DFT results

Q: What does r2SCAN give for NbCo9Al2 in P4/mmm?
A: The imaginary part of the interband dielectric function at 3 eV is 18 and the imaginary part of the interband dielectric function at 5 eV is 6.8.

Q: What does r2SCAN give for Al3Zn2Zr3 in Cmcm, orthorhombic?
A: The imaginary part of the interband dielectric function at 3 eV is 13 and the imaginary part of the interband dielectric function at 5 eV is 13.

Q: What does r2SCAN give for Ga6Mg2Sr in Immm, orthorhombic?
A: The imaginary part of the interband dielectric function at 3 eV is 20 and the imaginary part of the interband dielectric function at 5 eV is 4.5.

Task: estimate the r2SCAN result for Sn2Au8Ca in Immm, orthorhombic.
Answer: imaginary part of the interband dielectric function at 3 eV 8.3 and imaginary part of the interband dielectric function at 5 eV 4.6

Q: What does r2SCAN give for Y3Pd4Si4 in Immm?
A: The imaginary part of the interband dielectric function at 0.5 eV is 33, the imaginary part of the interband dielectric function at 0.75 eV is 20, the imaginary part of the interband dielectric function at 1 eV is 16, the imaginary part of the interband dielectric function at 1.25 eV is 19, the imaginary part of the interband dielectric function at 1.5 eV is 18 and the imaginary part of the interband dielectric function at 2 eV is 17.

Task: estimate the r2SCAN result for AgPd9Y2 in P4/mmm, tetragonal.
Answer: imaginary part of the interband dielectric function at 3 eV 16 and imaginary part of the interband dielectric function at 5 eV 7.7

Q: What does r2SCAN give for Au3Pd4Mg2 in C2/m, monoclinic?
A: The imaginary part of the interband dielectric function at 0.5 eV is 60, the imaginary part of the interband dielectric function at 0.75 eV is 41, the imaginary part of the interband dielectric function at 1 eV is 30, the imaginary part of the interband dielectric function at 1.25 eV is 23, the imaginary part of the interband dielectric function at 1.5 eV is 20 and the imaginary part of the interband dielectric function at 2 eV is 16.

Q: What does r2SCAN give for Au2VTa2 in I4/mmm, tetragonal?
A: The imaginary part of the interband dielectric function at 0.5 eV is 40, the imaginary part of the interband dielectric function at 0.75 eV is 33, the imaginary part of the interband dielectric function at 1 eV is 27, the imaginary part of the interband dielectric function at 1.25 eV is 21, the imaginary part of the interband dielectric function at 1.5 eV is 22 and the imaginary part of the interband dielectric function at 2 eV is 21.

Task: estimate the r2SCAN result for PtMnGe in P-6m2, hexagonal.
Answer: imaginary part of the interband dielectric function at 0.5 eV 33, imaginary part of the interband dielectric function at 0.75 eV 42, imaginary part of the interband dielectric function at 1 eV 23, imaginary part of the interband dielectric function at 1.25 eV 17, imaginary part of the interband dielectric function at 1.5 eV 16 and imaginary part of the interband dielectric function at 2 eV 19

Task: estimate the r2SCAN result for NbTiCa2N4 in P2/m, monoclinic.
Answer: imaginary part of the interband dielectric function at 3 eV 9.0 and imaginary part of the interband dielectric function at 5 eV 5.0

Q: What does r2SCAN give for Al3AgY in I4mm, tetragonal?
A: The imaginary part of the interband dielectric function at 3 eV is 22 and the imaginary part of the interband dielectric function at 5 eV is 6.0.

Q: What does r2SCAN give for ZnCuSc2 in Fm-3m, cubic?
A: The imaginary part of the interband dielectric function at 3 eV is 9.7 and the imaginary part of the interband dielectric function at 5 eV is 8.9.